Simulation summary

crystal; symmetry; method; remark; bulk modulus [GPa]
MnGe2SeTe2; Immm; PET-OMat-S (machine-learned potential); not the ground state; 50
Pt7Pb intermetallic; Fm-3m; PET-OMAD-S (machine-learned potential); -; 213